DFT results

PET-OMat-S (machine-learned potential) run on monoclinic ordered Ba0.5Sr0.5Cd2O3 [C2/m, No. 12] finished: bulk modulus = 100 GPa